Calculated properties

- Rh3W(10-10) slab [P6_3/mmc], 14.1-Å-thick slab: r2SCAN work function 4.85 eV